Simulation summary

Task: estimate the a collision-limit estimate on CCSD(T)//PBE0-D3(BJ) result for the gas-phase reaction SbMe2(nPr) → SbMe2 + nPr (remark: not checked against measurements).
Answer: log₁₀ of the upper-bound high-pressure-limit rate coefficient in s⁻¹ at 200 °C -7.0, log₁₀ of the upper-bound high-pressure-limit rate coefficient in s⁻¹ at 300 °C -2.4 and log₁₀ of the upper-bound high-pressure-limit rate coefficient in s⁻¹ at 400 °C 0.9

Q: What does HSE06 ΔSCF on r2SCAN+rVV10 geometries give for a surface Si atom (bonded to 4 O, and to C of the adsorbate; 1.0 Å below the adsorbate-free surface's top heavy atom) beside intact adsorbed AlMe3 on dried amorphous SiO2, with strained, exposed Si and 1.4 free OH per nm² (coverage 0.69 per nm²) (remark: its lab check passed, but had no case like this; one small patch, and a learned potential made the glass; the surface is metastable, as it has a lower form; partly dissociated, with a bond stretched by over 18%; at best metastable, as a reacted form is lower)?
A: The Si 2p3/2 core-electron binding energy (CEBE) from the adsorbate-free substrate's vacuum level on a scale anchored to one measured line is 108.98 eV and the ΔBE(Si 2p3/2) vs. the substrate peak is 0.13 eV.

Task: estimate the r²SCAN result for Σ3 (112)[11̄0] symmetric tilt grain boundary of CsCl-structured RuAl with substitutional S on Ru sites (boundary loaded with 4.59 solute atoms per nm²) (remark: the solute changed the boundary's structure).
Answer: minimum S-Ru internuclear distance 2.32 Å, minimum S-Al internuclear distance 2.36 Å, Bader charge q_B of the S impurity -1.26 e and Δδ_n (normal expansion, relative to clean GB) 0.15 Å

Q: What does GGA-PBEsol give for O_i in a supercell of m-HfO₂(001) between TiN(111) electrode slabs (in the electrode, 3.5 Å from interface 1, 6.3×10¹³ cm⁻²) (remark: one site in one model; the defect moves or rebonds away from this site; only metastable here)?
A: The Bader charge of the O atom is -1.40 e.

Task: estimate the transition-state theory on r2SCAN-D4//PBE0-D3(BJ) result for the gas-phase reaction GeMe3(NMe2) → GeHMe3 + MeN=CH2 (remark: not checked against measurements).
Answer: log10 of the first-order rate coefficient at the high-pressure limit, in s⁻¹, at 200 °C -22.2, log10 of the first-order rate coefficient at the high-pressure limit, in s⁻¹, at 300 °C -15.9 and log10 of the first-order rate coefficient at the high-pressure limit, in s⁻¹, at 400 °C -11.5

Task: estimate the rev-vdW-DF2 result for pseudomorphic W/c-TaN(100) with a clean substrate surface (remark: the same calculation in r2SCAN+rVV10 missed its lab check on wetting; includes a change of the substrate itself; a soft, vacancy-free slab, unlike the real crystal; the slab's layers can slide, which moves energies by 0.2 eV).
Answer: incremental formation energy per atom of layer 3 vs. unstrained bulk metal 0.20 eV

Q: What does optB88-vdW//rev-vdW-DF2 give for the reaction cyclo[CH(SiCl3)CHCHCHCH]* → cyclo[CH(SiCl2)CHCHCHCH]* + Cl* on Si-terminated TiSi(210) (axes b < c < a) (remark: the same calculation in rev-vdW-DF2 missed its lab check)?
A: The activation energy from the adsorbed reactant is 0.73 eV and the transition-state energy referenced to the vapour-phase reactant is -0.40 eV.

Task: estimate the ωB97X-D3(BJ) result for gaseous Ru(OAc)⁺ (triplet, cation of: (acetato)ruthenium).
Answer: center-to-ligand Ru-O separation 1.967 Å and θ_O-Ru-O 65 degrees